Computed values

crystal & symmetry & case & functional & remark & result \\
\hline
a-In–Ga–Zn–O with cation ratio In:Ga:Zn = 3:1:1 & - & H atom (neighbours In at 1.72 Å (which has 4 O), In at 2.18 Å (4 O); nearest O at 2.11 and 2.61 Å) at an O vacancy holding one H (charge 0; as H on metal; the missing O was bonded to 3 In and 1 Ga; nearest metals Ga at 1.6 Å, In at 2.3 Å, In at 2.5 Å, In at 3.6 Å and Ga at 3.8 Å) & r²SCAN & a learned potential made the glass; it may ionize in a larger cell; this form is never the stable one in HSE06 & Ns↑ − Ns↓ in the atom's PAW sphere 0.023 electrons \\
elementary step CF3C(O)2CHC(O)CF(O)O* + * → CF3C(O)2CHCO* + OCFO* on Cu(111) & - & - & r²SCAN+rVV10//rev-vdW-DF2 & the same calculation in rev-vdW-DF2 missed its lab check & activation barrier relative to the adsorbed reactant 0.75 eV \\
a-InGaZnO4 (low density, 4.75 g/cc) & - & O atom (bonded to 2 Ga and 1 Zn; 3.22 Å from the defect) at interstitial H (charge +1; as a hydroxyl; nearest metals In at 2.6 Å, In at 2.6 Å, Zn at 3.7 Å, Zn at 3.7 Å and Zn at 3.8 Å) & r²SCAN & not checked against measurements; a learned potential made the glass; without the cell's charged background, about 0.2 eV higher per unit of positive charge; with the core hole its sign may differ & initial-state O 1s core-level binding energy shift relative to the O average in the defect-free film -0.26 eV; change in the atom's initial-state O 1s binding energy on introducing the defect 0.01 eV \\
B2BaRh2 & I4/mmm & DFT-r2SCAN optimised crystal structure & HSE & - & average Fermi velocity 6.45 ×10⁵ m/s \\
wurtzite AlN with Mg on 12.5% of the cation sites and Mo on 4.17% of the cation sites & - & stress-free, one quasi-random Al40Mg6Mo2N48 cell, lowest unconstrained path found for polarization reversal in 48 formula units & HSE06 on r²SCAN+rVV10 geometries & - & computed band gap (at the transition state) 1.82 eV \\
tetragonal P42/nmc Hf0.5Zr0.5O2 with In and Nb substituting 12.5% and 12.5% of the cations, respectively & - & no applied stress, one SQS realization with cell contents Hf12Zr12In4Nb4O64 & GGA-PBEsol & the same calculation in r2SCAN+rVV10 missed its lab check & E − E_Pca2_1 33.9 meV per formula unit \\
solid Fe(C8H7F3NOS)2(OtBu) (C8H7F3NOS has SMILES Cc1nc(C=C([O-])C(F)(F)F)sc1C) & - & molecular solid, P-1, 2 f.u. per primitive cell & rev-vdW-DF2 & - & mean Fe–O bond distance 1.911 Å; mean Fe–N bond distance 2.199 Å; min. intermol. F-H dist. 2.26 Å; min. intermol. S-H dist. 2.82 Å; min. intermol. C-H dist. 2.73 Å; min. intermol. Fe-S dist. 4.01 Å \\
cubic In2O3 & - & C_O, charge +2, C1 symmetry, atom: the defect's C, with 2 O and 2 In as neighbours & r²SCAN & - & Einstein frequency along the stiffest axis (all other atoms fixed) 1173 cm-1; ν̃_E (intermediate-stiffness axis, all other atoms fixed) 1037 cm-1; Einstein wavenumber along the softest principal axis (all other atoms fixed) 455 cm-1 \\
hcp Ru asymmetric 22° GB (10 -9 -1 7)/(5 -11 6 7) with interstitial C & - & site 42 of 101, sorted from most to least stable with an ML potential, 0.84 solute atoms nm⁻² & r²SCAN + Landauer transport & this method missed its lab check on pure metals' clean boundaries; the solute changed the boundary's structure & RA_doped − RA_clean 0.034 fΩ m²; specific resistance 0.697 fΩ m²; mean probability of electron backscattering into the (10 -9 -1 7) grain for incidence from that grain 52.0 %; mean probability of electron backscattering into the (5 -11 6 7) grain for incidence from that grain 53.1 %; Landauer–Büttiker conductance per unit area 0.7542 ×10¹⁵ S/m² \\
pristine Si(001)(2×1) & - & band of the antisymmetric Si-Cl stretch of Cl bonded to Si (one mode per cell) at the reacting site after the step SiH2Cl2(g) → SiHCl2* + H* (at the two atoms of one dimer (bare Si and bare Si)), 2.4 nm² supercell & GGA-PBEsol & not checked against measurements; the product may have lower forms; rough, from few k-points & infrared intensity per cell, sum of the two in-plane polarizations 120 km/mol \\
Zn-substituted wurtzite Al0.67Sc0.33N, 12.5% on cation sites, with 4.17% of N sites vacant to compensate & - & no applied stress, one SQS realization with cell contents Al26Sc16Zn6N46 & HSE & this method missed its lab check & computed band gap (counting any defect levels) 2.16 eV \\
a rearranged form of amorphous SiO2 with OH, after adsorbing 2.8 HCl per nm² & - & 1.45 nm² cell & r²SCAN+rVV10 & a rebuilt layer, which a real surface needn't reach; from a provisional projection; one patch of a glass that a learned potential made & mean ICOHP for H-O pairs where the added H binds to 1 O -8.62 eV; mean H-O bond order (ICOBI) for added H bonded to 1 O 0.67 \\
NH-terminated TiN(111) (1 ML of NH on the sites of the next N layer) & - & surface N atom (bonded to 3 Ti, and to Si of the adsorbate; 0.1 Å above the adsorbate-free surface's top heavy atom) beside the adsorbed product of the step N-H* + SiMe3(NMe2) → N-SiMe3* + HNMe2, adsorbate coverage of 1.08 per nm² & RPBE ΔSCF on r²SCAN+rVV10 geometries & its lab check passed, but had no case like this; an idealized termination; the product may have lower forms & N 1s binding energy (referenced to the Fermi level, calibrated to one measured line) 396.37 eV; EB(N 1s) − EB(substrate N 1s) -0.85 eV \\
gaseous Rh(CO)(PH3) & - & name: carbonyl(phosphine)rhodium & binary-encounter-Bethe (BEB) theory on Hartree-Fock orbitals with an ωB97M-V threshold & not checked against measurements; Hartree-Fock's electronic state may differ from DFT's & peak electron-impact total ionization cross section (TICS) 13.1 Å²; energy of the electron-impact ionisation cross-section maximum 76 eV \\
clean molybdenum (110) surface & - & ordered monolayer of the alkyne C6H10 (R-C≡CH → RCC* + ½ H2, R = butyl), Γ = 4.77 molecules nm⁻², 1/cell & rev-vdW-DF2 & this kind of calculation missed its lab check; such tilts were far too large & polar angle of the tail axis measured from the substrate normal 42 deg \\
amorphous Ga-Zn oxide (Ga:Zn = 5:1) & - & Ga atom (bonded to 4 O; to 5 O without the defect; 2.27 Å from the defect) at an O vacancy (charge +2; the missing O was bonded to 3 Ga and 1 Zn; nearest metals Ga at 2.1 Å, Ga at 2.3 Å, Ga at 2.8 Å, Zn at 2.9 Å and Ga at 3.1 Å) & LAK on r²SCAN geometries & such values missed their lab check; a learned potential made the glass; includes a lasting rearrangement of the glass & NQCC C_Q for Ga-71 14.7 MHz \\
the gas-phase dissociative ionization e⁻ + TaOCl3 → TaOCl2⁺ + Cl + 2 e⁻ & - & - & B2GP-PLYP-D3(BJ)//ωB97X-D3(BJ) & not checked against measurements & reaction threshold energy from thermochemistry at 0 K 13.51 eV \\
the reaction Mo(NH2)Cl3* → MoCl3* + NH2* on Mo/N-terminated β-Mo2N(001) & - & - & optB88-vdW//rev-vdW-DF2 & the same calculation in rev-vdW-DF2 missed its lab check & activation barrier relative to the adsorbed reactant 1.04 eV \\
the reaction CH3CH2CH2CH* → CH3CH2CH2C* + H* on Al/Sc-terminated Al3Sc(111) & - & - & optB88-vdW//rev-vdW-DF2 & the same calculation in rev-vdW-DF2 missed its lab check & activation barrier relative to the adsorbed reactant 1.22 eV \\
OH-terminated m-HfO2(-111) (terminal OH: 2.3 nm⁻², bridging OH: 2.3 nm⁻²) & - & surface Hf atom (bonded to 7 O, and to Cl of the adsorbate; 2.0 Å below the adsorbate-free surface's top heavy atom) beside intact adsorbed Si2Cl6, adsorbate coverage of 0.76 per nm² & r²SCAN+rVV10 & partly dissociated, with a bond stretched by over 18%; at best metastable, as a reacted form is lower & shortest Hf–O bond length 2.00 Å; d_max(Hf–O) 2.33 Å; length of the Hf-Cl bond to the adsorbed species 2.61 Å \\
the gas-phase protolysis NiCp2 + HCl → NiCpCl + CpH & - & - & transition-state theory with Eckart tunneling on ωB97M-V//ωB97X-D3(BJ) & this method missed its lab check on rates; part of the path wasn't followed, so the barrier may be higher & decadic logarithm of the fraction of reactive collisions in the infinite-pressure limit at 100 °C -11.0; decadic logarithm of the fraction of reactive collisions in the infinite-pressure limit at 200 °C -9.3; decadic logarithm of the fraction of reactive collisions in the infinite-pressure limit at 300 °C -8.2; decadic logarithm of the fraction of reactive collisions in the infinite-pressure limit at 400 °C -7.4 \\
the reaction Ta(CH3O)* → Ta* + CH3O* on Si-terminated TaSi2(10-12) & - & - & rev-vdW-DF2 & this method missed its lab check; the saddle has no imaginary mode on a rigid slab; the barrier may be too low, as DFT didn't follow the whole path & activation barrier relative to the adsorbed reactant 1.83 eV \\
nitrided SiO2 layer on the basal faces of 4H-SiC & - & Si atom (bonded to 2 O at 1.60 to 1.63 Å, 1 N at 1.74 Å and 1 Si at 2.43 Å; 1.5 Å from the defect's centre; 1.8 Å into the amorphous SiO2 from the interface at the Si face (0001) of 4H-SiC) at an O vacancy (charge 0; 2.0 Å into the amorphous SiO2 from the interface at the Si face (0001) of 4H-SiC) in a stack & HSE & one small model of the interface & net charge on Si from ground-state IAO population analysis 1.31 e \\
adlayer of iPr-dad on Ni/Si-terminated NiSi(111) & - & 1.54 nm² cell, iPr-dad: 1,4-diisopropyl-1,4-diazabutadiene & rev-vdW-DF2 & the surface itself rearranges; a forced packing, past saturation & surface work function at 3.2 adsorbates/nm² 3.35 eV; average Bader charge per adsorbate at a coverage of 3.2 nm⁻² -1.21 e \\
gas-phase electron-impact dissociative ionization GaCl3(CO) + e⁻ → CO⁺ + GaCl3 + 2e⁻ & - & - & PBE0-D3(BJ)//ωB97X-D3(BJ) & not checked against measurements & reaction threshold energy from thermochemistry at 0 K 14.32 eV \\
the aqueous oxidation of the Si-Si bond of Si(OH)-Si under the dimer of a nine-atom cage cut from Si(100) and capped with H (a cluster model of silicon) by peracetic acid & - & 3 further explicit waters, etchant at 1 mol/L, multistep oxidation & PBE0-D3(BJ)/SMD//B3LYP-D4 & this method missed its lab check & Δ‡G at 25 °C (greatest increase from the reactants or any preceding local minimum) 72.5 kJ mol⁻¹; base-10 logarithm of the per-bond Eyring rate in s⁻¹ at 25 °C and an etchant concentration of 1 mol L⁻¹ 0.1 \\
SiMe3Cl adsorbed on hydroxylated rutile SnO2(110), with 4.7 terminal OH and 4.7 bridging OH per nm² & - & intact molecule, surface coverage 0.78 nm^-2 & HSE06-D3//r²SCAN+rVV10 & not checked against measurements; depends on the slab's thickness & E_slab+ads − E_slab − E_ads,free -0.54 eV \\
CH2C(O)CHC(CH2)O + O → CH2C(O)CHC(CH)O + OH reaction with all species adsorbed on Co(0001) & - & - & harmonic transition-state theory on rev-vdW-DF2 & this method missed its lab check on barriers & log10(kf/s⁻¹) at 200 °C, per site at unit coverages -2.0; log10(kf/s⁻¹) at 300 °C, per site at unit coverages 0.7; log10(kf/s⁻¹) at 400 °C, per site at unit coverages 2.6; log10 of the reverse reaction rate per site in s⁻¹ at unit coverages and 300 °C 4.9 \\
clean Si(001)-2×1, with one C atom just under the site & - & reaction PH3(g) → PH2* + H* (dissociative adsorption) at the two atoms of one dimer (bare Si and bare Si), 2.36 nm² cell & r²SCAN+rVV10 & the adsorbed state is at another site & zero-point energy correction to the activation energy from the adsorbed state -0.07 eV; ZPE contribution to the adsorption energy of the precursor state before reaction 0.08 eV \\
the gas-phase reaction Ge(NEtMe)4 + HF → GeF(NEtMe)3 + HNEtMe & - & - & ωB97M(2)//PBE0-D3(BJ) & not checked against measurements & molar enthalpy of reaction, Δ_rH_m, at 298 K -56.1 kJ mol⁻¹ \\
CoCl2(10-14) & - & reaction Co(hfac)* + Cl* + Hhfac(g) → Co(hfac)2* + HCl(g) at a top Co atom (originally bonded to 5 Cl), 1.49 nm² cell & r²SCAN+rVV10 & not checked against measurements; crowded by its periodic images & reaction energy of ligand uptake -0.01 eV \\
solid Mo(C5H4tBu)2H2 & - & molecular solid, P-1, 2 f.u. per primitive cell & rev-vdW-DF2 & - & mean Mo–C bond distance 2.299 Å; intermolecular d_min(H···H) 2.05 Å; min. intermol. C-H dist. 2.79 Å; intermolecular d_min(C···C) 3.47 Å; min. intermol. Mo-C dist. 4.25 Å \\